Computed values

At the r2SCAN level, an O atom (bonded to 2 In and 2 Zn; 3.15 Å from the defect) at an O vacancy (charge +2; the missing O was bonded to 3 In and 1 Zn; nearest metals Zn at 2.1 Å, In at 2.4 Å, In at 2.6 Å, In at 2.7 Å and Zn at 2.8 Å) in amorphous In-Zn oxide (In:Zn = 1:1) (remark: not checked against measurements; a learned potential made the glass; without the cell's charged background, about 0.2 eV higher per unit of positive charge; with the core hole its sign may differ) shows an initial-state O 1s binding-energy shift (relative to its element's mean in the defect-free film) of 0.20 eV and an initial-state O 1s binding-energy shift (relative to the same atom without the defect) of 0.25 eV.

According to r2SCAN, an O atom (bonded to 3 In; 3.15 Å from the defect) at interstitial H (charge +1; as a hydroxyl; nearest metals Zn at 2.2 Å, Ga at 2.4 Å, In at 2.5 Å, In at 2.8 Å and In at 2.9 Å) in amorphous phase of In-Ga-Zn-O with 5:1:3 cation stoichiometry (remark: not checked against measurements; a learned potential made the glass; without the cell's charged background, about 0.2 eV higher per unit of positive charge; with the core hole its sign may differ) has an initial-state O 1s binding-energy shift (relative to its element's mean in the defect-free film) of -0.38 eV and an initial-state O 1s binding-energy shift (relative to the same atom without the defect) of -0.01 eV.

According to r2SCAN, an O atom (bonded to 1 In, 1 Ga and 2 Zn; 3.73 Å from the defect) at an O vacancy holding two H (charge +2; as one H on metal and a hydroxyl; the missing O was bonded to 2 In and 1 Zn; nearest metals In at 2.1 Å, Zn at 2.1 Å, In at 2.2 Å, Ga at 2.9 Å and Zn at 3.4 Å) in InGaZnO₄ (amorphous, quench rate = 3 K/ps) (remark: not checked against measurements; a learned potential made the glass; without the cell's charged background, about 0.2 eV higher per unit of positive charge; with the core hole its sign may differ) has an initial-state O 1s binding-energy shift (relative to its element's mean in the defect-free film) of 0.19 eV and an initial-state O 1s binding-energy shift (relative to the same atom without the defect) of 0.06 eV.

At the r2SCAN level, an O atom (bonded to 3 In; 3.61 Å from the defect) at interstitial H (charge -1; as H on metal; nearest metals In at 1.9 Å, In at 2.1 Å, In at 3.0 Å, Zn at 3.3 Å and Ga at 3.6 Å) in amorphous In-Ga-Zn oxide (In:Ga:Zn = 4:2:3) (remark: not checked against measurements; a learned potential made the glass; usually not the lowest form at this charge; without the cell's charged background, about 0.2 eV higher per unit of positive charge; with the core hole its sign may differ) shows an initial-state O 1s binding-energy shift (relative to its element's mean in the defect-free film) of -0.31 eV and an initial-state O 1s binding-energy shift (relative to the same atom without the defect) of 0.02 eV.

At the r2SCAN level, an O atom (bonded to 2 In and 2 Zn; 3.12 Å from the defect) at an O vacancy (charge 0; the missing O was bonded to 2 In, 1 Ga and 1 Zn; nearest metals In at 1.4 Å, Ga at 1.7 Å, Zn at 2.5 Å, In at 2.5 Å and In at 3.7 Å) in amorphous phase of In-Ga-Zn-O with 3:1:1 cation stoichiometry (remark: not checked against measurements; a learned potential made the glass; with the core hole its sign may differ) shows an initial-state O 1s binding-energy shift (relative to its element's mean in the defect-free film) of 0.17 eV and an initial-state O 1s binding-energy shift (relative to the same atom without the defect) of 0.18 eV.

According to r2SCAN, an O atom (bonded to 4 In; 3.89 Å from the defect) at an O vacancy (charge +2; the missing O was bonded to 3 In; nearest metals In at 2.3 Å, In at 2.4 Å, In at 2.5 Å, In at 2.8 Å and Ga at 3.7 Å) in non-crystalline In-Ga oxide of metal composition In:Ga = 3:1 (remark: not checked against measurements; a learned potential made the glass; without the cell's charged background, about 0.2 eV higher per unit of positive charge; with the core hole its sign may differ) has an initial-state O 1s binding-energy shift (relative to its element's mean in the defect-free film) of -0.12 eV and an initial-state O 1s binding-energy shift (relative to the same atom without the defect) of 0.14 eV.

According to r2SCAN, an O atom (bonded to 4 Zn; 3.05 Å from the defect) at an O vacancy (charge 0; the missing O was bonded to 4 Zn; nearest metals Zn at 1.5 Å, Zn at 1.5 Å, Zn at 1.8 Å, Ga at 2.9 Å and Zn at 3.0 Å) in non-crystalline Ga-Zn oxide of metal composition Ga:Zn = 1:2 (remark: not checked against measurements; a learned potential made the glass; with the core hole its sign may differ) has an initial-state O 1s binding-energy shift (relative to its element's mean in the defect-free film) of -0.09 eV and an initial-state O 1s binding-energy shift (relative to the same atom without the defect) of -0.19 eV.

At the r2SCAN level, an O atom (bonded to 3 In and 1 Zn; 2.68 Å from the defect) at interstitial H (charge -1; as H on metal; nearest metals In at 1.8 Å, Zn at 2.2 Å, Zn at 2.5 Å, Zn at 3.2 Å and In at 3.3 Å) in amorphous In-Ga-Zn oxide (In:Ga:Zn = 5:1:6) (remark: not checked against measurements; a learned potential made the glass; usually not the lowest form at this charge; without the cell's charged background, about 0.2 eV higher per unit of positive charge; with the core hole its sign may differ) shows an initial-state O 1s binding-energy shift (relative to its element's mean in the defect-free film) of -0.31 eV and an initial-state O 1s binding-energy shift (relative to the same atom without the defect) of -0.32 eV.

According to r2SCAN, an O atom (bonded to 4 Zn; 2.74 Å from the defect) at interstitial H (charge -1; as H on metal; nearest metals Zn at 1.7 Å, Zn at 1.7 Å, In at 2.6 Å, Zn at 2.8 Å and Zn at 3.0 Å) in non-crystalline In-Zn oxide of metal composition In:Zn = 1:3 (remark: not checked against measurements; a learned potential made the glass; usually not the lowest form at this charge; includes a lasting rearrangement of the glass; without the cell's charged background, about 0.2 eV higher per unit of positive charge; with the core hole its sign may differ) has an initial-state O 1s binding-energy shift (relative to its element's mean in the defect-free film) of 0.04 eV and an initial-state O 1s binding-energy shift (relative to the same atom without the defect) of -0.27 eV.

According to r2SCAN, an O atom (neighbours Zn at 1.88 Å (which has 3 O), In at 2.10 Å (5 O), In at 2.17 Å (6 O); 2.61 Å from the defect) at interstitial H (charge -1; as H on metal; nearest metals In at 1.8 Å, In at 2.0 Å, Ga at 3.2 Å, In at 3.3 Å and Zn at 3.5 Å) in amorphous phase of In-Ga-Zn-O with 10:1:1 cation stoichiometry (remark: not checked against measurements; a learned potential made the glass; usually not the lowest form at this charge; without the cell's charged background, about 0.2 eV higher per unit of positive charge; with the core hole its sign may differ) has an initial-state O 1s binding-energy shift (relative to its element's mean in the defect-free film) of -0.56 eV and an initial-state O 1s binding-energy shift (relative to the same atom without the defect) of -0.83 eV.

At the r2SCAN level, an O atom (bonded to 3 In and 1 Zn; 3.24 Å from the defect) at interstitial H (charge -1; as H on metal; nearest metals In at 1.9 Å, In at 2.0 Å, Zn at 2.5 Å, Ga at 2.7 Å and Zn at 3.1 Å) in amorphous phase of In-Ga-Zn-O with 2:2:1 cation stoichiometry (remark: not checked against measurements; a learned potential made the glass; usually not the lowest form at this charge; includes a lasting rearrangement of the glass; without the cell's charged background, about 0.2 eV higher per unit of positive charge; with the core hole its sign may differ) shows an initial-state O 1s binding-energy shift (relative to its element's mean in the defect-free film) of 0.38 eV and an initial-state O 1s binding-energy shift (relative to the same atom without the defect) of 0.23 eV.

According to r2SCAN, an O atom (of a hydroxyl; neighbours In at 2.19 Å (which has 6 O), In at 2.20 Å (6 O); H at 0.983 Å; 0.98 Å from the defect) at interstitial H (charge +1; as a hydroxyl; nearest metals In at 2.4 Å, In at 2.8 Å, In at 2.8 Å, In at 2.9 Å and Ga at 3.0 Å) in amorphous phase of In-Ga-Zn-O with 4:1:1 cation stoichiometry (remark: not checked against measurements; a learned potential made the glass; without the cell's charged background, about 0.2 eV higher per unit of positive charge; with the core hole its sign may differ) has an initial-state O 1s binding-energy shift (relative to its element's mean in the defect-free film) of 0.31 eV and an initial-state O 1s binding-energy shift (relative to the same atom without the defect) of 1.20 eV.

According to r2SCAN, an O atom (bonded to 3 In; 2.73 Å from the defect) at an O vacancy holding one H (charge -1; as H on metal; the missing O was bonded to 2 In, 1 Ga and 1 Zn; nearest metals Ga at 1.9 Å, Zn at 1.9 Å, In at 2.1 Å, In at 2.3 Å and In at 3.7 Å) in amorphous phase of In-Ga-Zn-O with 3:1:2 cation stoichiometry (remark: not checked against measurements; a learned potential made the glass; metals trap two of the electrons, and in HSE06 such forms are almost never as stable as charge +1; without the cell's charged background, about 0.2 eV higher per unit of positive charge; with the core hole its sign may differ) has an initial-state O 1s binding-energy shift (relative to its element's mean in the defect-free film) of -0.45 eV and an initial-state O 1s binding-energy shift (relative to the same atom without the defect) of 0.01 eV.

According to r2SCAN, an O atom (bonded to 3 In; to 3 In and 1 Zn without the defect; 2.38 Å from the defect) at interstitial H (charge -1; as a hydroxyl; nearest metals Zn at 2.5 Å, Zn at 2.5 Å, Zn at 2.6 Å, Zn at 2.6 Å and In at 2.7 Å) in amorphous In-Zn oxide (In:Zn = 1:2) (remark: not checked against measurements; a learned potential made the glass; it may ionize in a larger cell; metals trap two of the electrons, and in HSE06 such forms are almost never as stable as charge +1; without the cell's charged background, about 0.2 eV higher per unit of positive charge; with the core hole its sign may differ) has an initial-state O 1s binding-energy shift (relative to its element's mean in the defect-free film) of -0.21 eV and an initial-state O 1s binding-energy shift (relative to the same atom without the defect) of -0.31 eV.

According to r2SCAN, an O atom (bonded to 2 In, 1 Ga and 1 Zn; 3.67 Å from the defect) at interstitial H (charge +1; as a hydroxyl; nearest metals In at 2.4 Å, In at 2.5 Å, Ga at 2.6 Å, In at 2.8 Å and In at 3.0 Å) in amorphous phase of In-Ga-Zn-O with 2:1:1 cation stoichiometry (remark: not checked against measurements; a learned potential made the glass; without the cell's charged background, about 0.2 eV higher per unit of positive charge; with the core hole its sign may differ) has an initial-state O 1s binding-energy shift (relative to its element's mean in the defect-free film) of 0.48 eV and an initial-state O 1s binding-energy shift (relative to the same atom without the defect) of 0.07 eV.

According to r2SCAN, an O atom (bonded to 1 In, 1 Ga and 1 Zn; to 2 In, 1 Ga and 1 Zn without the defect; 2.86 Å from the defect) at an O vacancy holding two H (charge 0; as two H on metals; the missing O was bonded to 2 In, 1 Ga and 1 Zn; nearest metals Zn at 1.9 Å, In at 2.2 Å, Ga at 2.3 Å, In at 2.6 Å and Zn at 3.1 Å) in amorphous In-Ga-Zn oxide (In:Ga:Zn = 2:1:2) (remark: not checked against measurements; a learned potential made the glass; includes a lasting rearrangement of the glass; with the core hole its sign may differ) has an initial-state O 1s binding-energy shift (relative to its element's mean in the defect-free film) of 0.43 eV and an initial-state O 1s binding-energy shift (relative to the same atom without the defect) of -0.06 eV.

According to r2SCAN, an O atom (bonded to 2 In and 1 Zn; 2.29 Å from the defect) at an O vacancy (charge +2; the missing O was bonded to 1 In, 1 Ga and 2 Zn; nearest metals Zn at 1.7 Å, Zn at 2.1 Å, Ga at 2.3 Å, In at 2.7 Å and Zn at 3.1 Å) in amorphous phase of In-Ga-Zn-O with 1:1:4 cation stoichiometry (remark: not checked against measurements; a learned potential made the glass; without the cell's charged background, about 0.2 eV higher per unit of positive charge; with the core hole its sign may differ) has an initial-state O 1s binding-energy shift (relative to its element's mean in the defect-free film) of -0.65 eV and an initial-state O 1s binding-energy shift (relative to the same atom without the defect) of -0.02 eV.

At the r2SCAN level, an O atom (bonded to 3 Ga; 2.67 Å from the defect) at interstitial H (charge -1; as H on metal; nearest metals Ga at 1.6 Å, Ga at 2.4 Å, Ga at 2.9 Å, Ga at 3.0 Å and Zn at 3.1 Å) in non-crystalline Ga-Zn oxide of metal composition Ga:Zn = 5:1 (remark: not checked against measurements; a learned potential made the glass; usually not the lowest form at this charge; without the cell's charged background, about 0.2 eV higher per unit of positive charge; with the core hole its sign may differ) shows an initial-state O 1s binding-energy shift (relative to its element's mean in the defect-free film) of -0.45 eV and an initial-state O 1s binding-energy shift (relative to the same atom without the defect) of -0.58 eV.

At the r2SCAN level, an O atom (bonded to 1 In, 1 Ga and 1 Zn; 2.52 Å from the defect) at an O vacancy holding one H (charge +1; as H on metal; the missing O was bonded to 1 In and 2 Ga; nearest metals Ga at 1.9 Å, In at 2.0 Å, Ga at 2.9 Å, In at 3.1 Å and Zn at 3.3 Å) in amorphous In-Ga-Zn oxide (In:Ga:Zn = 1:2:1) (remark: not checked against measurements; a learned potential made the glass; includes a lasting rearrangement of the glass; without the cell's charged background, about 0.2 eV higher per unit of positive charge; with the core hole its sign may differ) shows an initial-state O 1s binding-energy shift (relative to its element's mean in the defect-free film) of 0.03 eV and an initial-state O 1s binding-energy shift (relative to the same atom without the defect) of 0.31 eV.

According to r2SCAN, an O atom (bonded to 3 In and 1 Ga; 3.88 Å from the defect) at interstitial H (charge -1; as H on metal; nearest metals In at 1.9 Å, In at 1.9 Å, Ga at 2.5 Å, Ga at 2.6 Å and In at 3.2 Å) in amorphous In-Ga oxide (In:Ga = 2:1) (remark: not checked against measurements; a learned potential made the glass; usually not the lowest form at this charge; includes a lasting rearrangement of the glass; without the cell's charged background, about 0.2 eV higher per unit of positive charge; with the core hole its sign may differ) has an initial-state O 1s binding-energy shift (relative to its element's mean in the defect-free film) of 0.00 eV and an initial-state O 1s binding-energy shift (relative to the same atom without the defect) of 0.08 eV.

At the r2SCAN level, an O atom (bonded to 2 In and 1 Ga; to 3 In and 1 Ga without the defect; 2.06 Å from the defect) at an O vacancy (charge +2; the missing O was bonded to 1 In and 2 Ga; nearest metals In at 2.1 Å, Ga at 2.2 Å, Ga at 2.3 Å, Ga at 2.7 Å and Ga at 3.2 Å) in non-crystalline In-Ga oxide of metal composition In:Ga = 1:1 (remark: not checked against measurements; a learned potential made the glass; includes a lasting rearrangement of the glass; without the cell's charged background, about 0.2 eV higher per unit of positive charge; with the core hole its sign may differ) shows an initial-state O 1s binding-energy shift (relative to its element's mean in the defect-free film) of 0.07 eV and an initial-state O 1s binding-energy shift (relative to the same atom without the defect) of 0.51 eV.

At the PBEsol on HSE06 geometries level, the model's only O atom bonded to two Si and one Hf in the amorphous SiO2 on the channel's upper face in a stack of HfO2/SiO2 on Si(001) (model 2) (remark: atoms' shifts narrowly missed their lab check; one small model of the interface) shows an initial-state O 1s binding-energy shift (relative to the mean line inside the amorphous SiO2 on the channel's upper face) of 0.92 eV.

At the r2SCAN level, an O atom (bonded to 3 Ga; 3.99 Å from the defect) at an O vacancy holding one H (charge +1; as H on metal; the missing O was bonded to 3 Ga; nearest metals Ga at 1.8 Å, Ga at 1.8 Å, Ga at 2.6 Å, Ga at 3.1 Å and Ga at 3.4 Å) in amorphous Ga2O3 (remark: not checked against measurements; a learned potential made the glass; without the cell's charged background, about 0.2 eV higher per unit of positive charge; with the core hole its sign may differ) shows an initial-state O 1s binding-energy shift (relative to its element's mean in the defect-free film) of 0.27 eV and an initial-state O 1s binding-energy shift (relative to the same atom without the defect) of 0.01 eV.

At the r2SCAN level, an O atom (bonded to 1 In, 1 Ga and 2 Zn; 3.46 Å from the defect) at an O vacancy holding one H (charge +1; as H on metal; the missing O was bonded to 3 In and 1 Zn; nearest metals Zn at 1.9 Å, In at 2.2 Å, In at 2.3 Å, In at 2.7 Å and Zn at 3.6 Å) in amorphous phase of In-Ga-Zn-O with 1:1:2 cation stoichiometry (remark: not checked against measurements; a learned potential made the glass; includes a lasting rearrangement of the glass; without the cell's charged background, about 0.2 eV higher per unit of positive charge; with the core hole its sign may differ) shows an initial-state O 1s binding-energy shift (relative to its element's mean in the defect-free film) of 0.47 eV and an initial-state O 1s binding-energy shift (relative to the same atom without the defect) of -0.15 eV.